compound; space group; system; theory; remark; result; expt.
SrPtAs; P63/mmc; (11-20) surface, 10.7 Å film; DFT-PBE; -; near-Fermi-level density of states (DOS, window half-width ≈ 0.4 eV) 0.603 states/eV per atom; -
NaAlSi; P4/nmm, tetragonal; -; WC; doubtful: the average over energy may be far from the value at the Fermi level itself, and can even change the other way; near-Fermi-level density of states (DOS, window half-width ≈ 0.4 eV) 0.148 states/eV per atom; -
WHfS2Te2; P3m1, trigonal; Sb_Te (next to 3 W), 1 out of 8; rVV10; -; near-Fermi-level density of states (DOS, window half-width ≈ 0.4 eV) 0.552 states/eV per atom; -
PtPd2; P-3m1; Co substituting for Pd (next to 12 Pd), 1 in 16; r2SCAN+rVV10; doubtful; "near-Fermi-level density of states (DOS, window half-width ≈ 0.4 eV) 1.210 states/eV per atom; spin polarisation near the Fermi level -28.28 %"; -
IrCo2Ni; P3m1, trigonal; Fe_Ni (next to 6 Co and 6 Ni), dopant: Fe, 12.5%; DFT-PBEsol; -; "near-Fermi-level density of states (DOS, window half-width ≈ 0.4 eV) 1.212 states/eV per atom; spin polarisation near the Fermi level -23.62 %; total magnetic moment per cell 35.8 μB; largest local magnetic moment (spin contribution) 2.648 μB"; -
LuN; I4/mmm, tetragonal; Hf_Lu, biaxial ε∥ = -0.8% on (001), 25% Hf; DFT-PBEsol; doubtful; near-Fermi-level density of states (DOS, window half-width ≈ 0.4 eV) 0.138 states/eV per atom; -
V4GeS8; I-4m2; -; DFT-PBE; -; "near-Fermi-level density of states (DOS, window half-width ≈ 0.4 eV) 0.466 states/eV per atom; spin polarisation near the Fermi level -22.53 %; largest local magnetic moment (spin contribution) 0.968 μB"; V4GeS8 (F-43m): ordered moment = 0.5 μB (for V, neutron diffraction)
NbWS2Te2; -; sheet; DFT-r2SCAN; doubtful; near-Fermi-level density of states (DOS, window half-width ≈ 0.4 eV) 0.469 states/eV per atom; -
ordered Hf0.5Ti0.5N; P4/mmm, tetragonal; V_Hf^0, 32-atom host supercell; DFT-r2SCAN; -; near-Fermi-level density of states (DOS, window half-width ≈ 0.4 eV) 0.363 states/eV per atom; -
ZrNb3C2N2; P3m1; -; AM05; -; near-Fermi-level density of states (DOS, window half-width ≈ 0.4 eV) 0.372 states/eV per atom; -
CrTiHfN3; Imm2, orthorhombic; V_Hf^0, 30-atom host supercell; r2SCAN+rVV10; -; "near-Fermi-level density of states (DOS, window half-width ≈ 0.4 eV) 0.242 states/eV per atom; spin polarisation near the Fermi level -12.11 %; total magnetic moment per cell 10.78 μB; largest local magnetic moment (spin contribution) 2.407 μB"; -
Ti2VCN2; P3m1, trigonal; Vac_N^0 (next to 6 Ti), 24-atom host supercell; DFT-PBE; -; near-Fermi-level density of states (DOS, window half-width ≈ 0.4 eV) 0.477 states/eV per atom; -
CdSiCTe; P3m1; -; PBE+D3(BJ); -; near-Fermi-level density of states (DOS, window half-width ≈ 0.4 eV) 0.235 states/eV per atom; -
ordered TiGe0.5Si1.5; C2, monoclinic; -; DFT-r2SCAN; -; near-Fermi-level density of states (DOS, window half-width ≈ 0.4 eV) 0.334 states/eV per atom; -
WAu; Pm-3m, cubic; -; LAK; -; near-Fermi-level density of states (DOS, window half-width ≈ 0.4 eV) 1.065 states/eV per atom; -
L10 NiMn; P4/mmm, tetragonal; -; DFT-PBE; -; "near-Fermi-level density of states (DOS, window half-width ≈ 0.4 eV) 0.691 states/eV per atom; spin polarisation near the Fermi level -42.10 %; largest local magnetic moment (spin contribution) 3.536 μB; direction-averaged Drude plasma frequency 5.449 eV; ab-plane unscreened plasma frequency 5.016 eV; c-axis Drude plasma frequency 6.226 eV"; -